Simulation summary

At the PBEsol0 level, ordered TiMo0.5W0.5STe3 [Cm, #8] (remark: doubtful: it includes the strain energy of another functional's geometry) shows an E_mix (ref. TiMoSTe3 and TiWSTe3, both P3m1) of -0.755 meV/atom.